{"formula": "WSi2 thermal ALD with alternating WOF4 and SiH2Cl2 pulses, WOF4 first, on Si-terminated tetragonal WSi2(112)", "case": "doses: 10 Pa for 2 s then 100 Pa for 10 s, with 5 s purges", "xc": "a mean-field microkinetic model on r²SCAN+rVV10//rev-vdW-DF2 (worse than guessing on published processes)", "remark": "this model missed its lab check; some by-products' volatility is assumed; saturation is unsure, as dense layers rebuild the surface; no growth of WSi2, with solid SiO2 favoured; that may be false, as this functional puts deposition too far uphill; not yet steady", "net GPC (Si, 200 °C) [atoms/nm²]": -0.019, "net GPC (W, 200 °C) [atoms/nm²]": 0.016, "net GPC (Si, 400 °C) [atoms/nm²]": 0.059, "net GPC (W, 400 °C) [atoms/nm²]": 0.00}
{"formula": "thermal ALD of TaSi2 on Si-terminated TaSi2(10-12) from Ta((CH3)3CN)(N(CH3)2)3, then SiH2I2", "case": "doses: 10 Pa for 2 s then 100 Pa for 10 s, with 5 s purges", "xc": "a mean-field microkinetic model on r²SCAN+rVV10//rev-vdW-DF2 (worse than guessing on published processes)", "remark": "this model missed its lab check; growth from the precursor alone may be false; the model has no sink for the precursor's carbon, so any that stays limits growth; some by-products' volatility is assumed; saturation is unsure, as dense layers rebuild the surface; no growth of TaSi2, with solid Si3N4 favoured; that may be false, as this functional puts deposition too far uphill", "net GPC (Si, 100 °C) [atoms/nm²]": 0.00, "net GPC (Ta, 100 °C) [atoms/nm²]": 0.00, "net GPC (Si, 200 °C) [atoms/nm²]": 0.00, "net GPC (Ta, 200 °C) [atoms/nm²]": 0.00}
{"formula": "AB-type thermal ALD process (A = Ti(CH3CH(CH3)O)4, B = SiH3N(CH3)2) for TiSi2 on Si-terminated TiSi2(111) in the C54 structure", "case": "doses: 10 Pa for 2 s then 100 Pa for 10 s, with 5 s purges", "xc": "a mean-field microkinetic model on RPBE//rev-vdW-DF2 (worse than guessing on published processes)", "remark": "this model missed its lab check; the model has no sink for the precursor's carbon, so any that stays limits growth; saturation is unsure, as dense layers rebuild the surface; no growth of TiSi2, with solid SiC favoured; that may be false, as this functional puts deposition too far uphill", "net GPC (Si, 100 °C) [atoms/nm²]": 0.00, "net GPC (Ti, 100 °C) [atoms/nm²]": 0.00}